At the r2SCAN+rVV10 level, a monolayer of Ga2SeTe2 adopting the α-In2Se3 structure, layer sequence Te–Ga–Te–Ga–Se from top to bottom (the polar form is the one with its fourfold metal below, lowest form kept from a search in a 2×2 cell, on the polar form's lattice, space group P1) (remark: not checked against measurements; rough, as the gap is nearly or fully closed; the polar form is unstable; only roughly relaxed, and may have returned to the polar or another known form) shows an absolute electrostatic potential step across it of 0.18 V and a height difference h between the uppermost and lowermost atomic planes of 8.40 Å.